Calculated properties

hybrid DFT (HSE06) gives the vacancy–manganese complex (VGa–MnGa) in hexagonal gallium mononitride (charge +2, spin 5/2, about Cs symmetry, nucleus: Ga with 4 N at 1.93 to 1.94 Å, 5.57 Å from the atom with the most spin, mean of 2 alike) (remark: a state with opposed spins is lower; the ground state is unsure; the isotropic part lacks core polarization) a gallium-69 hyperfine parameter along the principal axis of weakest coupling of -20.7 MHz, an intermediate-magnitude principal value of the ⁶⁹Ga hyperfine tensor of -20.9 MHz and a largest-magnitude principal value of the ⁶⁹Ga hyperfine tensor of -21.5 MHz. hybrid DFT (HSE06) predicts that technetium replacing gallium in monoclinic gallia (charge +3, spin 1/2, on the Ga site with 4 O at a mean 1.84 Å, about Cs symmetry, nucleus: Ga with 6 O at 1.87 to 2.18 Å, 3.35 Å from the atom with the most spin) (remark: the isotropic part lacks core polarization) has a gallium-69 hyperfine parameter along the principal axis of weakest coupling of 7.67 MHz, an intermediate-magnitude principal value of the ⁶⁹Ga hyperfine tensor of 8.06 MHz and a largest-magnitude principal value of the ⁶⁹Ga hyperfine tensor of 11.7 MHz. hybrid DFT (HSE06) gives the nitrogen–gallium complex (NO–GaHf) in hafnium zirconate (Pc, monoclinic) (polar orthorhombic phase, Hf and Zr in alternate (001) planes, charge -1, spin 1/2, on the O site with 2 Hf and 1 Zr at a mean 2.11 Å, about C1 symmetry, nucleus: Ga with 1 N at 1.95 Å and 5 O at 2.00 to 2.15 Å, part of the defect, 1.95 Å from the atom with the most spin) (remark: this charge is never the stable one; the isotropic part lacks core polarization) a gallium-69 hyperfine parameter along the principal axis of weakest coupling of -165 MHz, an intermediate-magnitude principal value of the ⁶⁹Ga hyperfine tensor of -172 MHz and a largest-magnitude principal value of the ⁶⁹Ga hyperfine tensor of -174 MHz. hybrid DFT (HSE06) predicts that Ga on Mg's site next to interstitial H in MgO (Fm-3m) (charge -1, spin 1/2, about C3v symmetry, nucleus: Ga with 1 H at 1.61 Å, part of the defect and with the most spin) (remark: this charge is never the stable one; the isotropic part lacks core polarization) has a gallium-69 hyperfine parameter along the principal axis of weakest coupling of 7462 MHz, an intermediate-magnitude principal value of the ⁶⁹Ga hyperfine tensor of 7462 MHz and a largest-magnitude principal value of the ⁶⁹Ga hyperfine tensor of 7516 MHz. hybrid DFT (HSE06) predicts that C on As's site next to a vacancy of As in zinc-blende GaAs (F-43m) (charge +1, spin 1/2, about Cs symmetry, nucleus: Ga with 4 As at 2.45 to 2.48 Å, 4.0 Å from the atom with the most spin, mean of 2 alike) (remark: this charge is never the stable one; the isotropic part lacks core polarization) has a gallium-69 hyperfine parameter along the principal axis of weakest coupling of 57.6 MHz, an intermediate-magnitude principal value of the ⁶⁹Ga hyperfine tensor of 58.8 MHz and a largest-magnitude principal value of the ⁶⁹Ga hyperfine tensor of 69.2 MHz. hybrid DFT (HSE06) predicts that the magnesium–gallium complex (MgSi–GaSi) in 4H-carborundum (P63mc, hexagonal) (4H polytype, charge -1, spin 1, on the hexagonal site of Si and the quasi-cubic site of Si, about C1 symmetry, nucleus: Ga with 4 C at 1.98 to 1.99 Å, part of the defect, 1.98 Å from the atom with the most spin) (remark: the ground state is unsure; the isotropic part lacks core polarization) has a gallium-69 hyperfine parameter along the principal axis of weakest coupling of -42.9 MHz, an intermediate-magnitude principal value of the ⁶⁹Ga hyperfine tensor of -49.6 MHz and a largest-magnitude principal value of the ⁶⁹Ga hyperfine tensor of -51.9 MHz.